DFT results

Q: What does MACE-MPA-0+D3(BJ) (machine-learned potential) give for Ga2SSeTe (space group Cc)?
A: The atomic volume is 26.0 Å³/atom.

Task: estimate the OFR2 result for the (110) surface of ScHfN2 (space group P4/mmm) (film 11.2 angstroms in thickness) (remark: doubtful: it includes the strain energy of another functional's geometry).
Answer: surface energy 1.71 J m-2

Task: estimate the HSE06 result for the (010) surface of KAsF6 (space group C2/m) (film 7.7 angstroms in thickness).
Answer: calculated bandgap energy 8.49 eV

Task: estimate the PBEsol result for ZrCu2Zn (space group Fm-3m).
Answer: D(E) averaged from about 0.4 eV below to about 0.4 eV above E_F 0.371 states/eV per atom

Q: What does HISS give for a (010) thin film of Ni2SnSb (slab thickness of about 10 Å, indexed in the ordered cell, Sn atoms nearest the surface replaced with Ge)?
A: The D(E) averaged from about 0.2 eV below to about 0.2 eV above E_F is 0.351 states/eV per atom.

Q: What does r²SCAN give for an In_Ir center (4-fold site) in La2Ir3AgSb4 (space group P-4m2) (1 in every 12 substituted)?
A: The D(E) averaged from about 0.4 eV below to about 0.4 eV above E_F is 0.380 states/eV per atom.

Q: What does r2SCAN+rVV10 give for Mn substituting for Ni (next to 3 Cr and 9 Ni) in CrNi5 (space group P-62m) (1 in 30)?
A: The D(E) averaged from about 0.4 eV below to about 0.4 eV above E_F is 1.171 states/eV per atom, the spin polarization near E_F is -16.00 %, the net spin magnetization integrated over the cell is 36.85 Bohr magnetons and the maximum local spin moment is 3.556 Bohr magnetons.

Task: estimate the PET-OMAD-S (machine-learned potential) result for a neutral Sn_Pt center in NbSnPt2S8 (space group C2/m) (24-site supercell, all Δμ = 0 relative to the elemental phases) (remark: doubtful: it includes the strain energy of another functional's geometry).
Answer: E_f -0.18 eV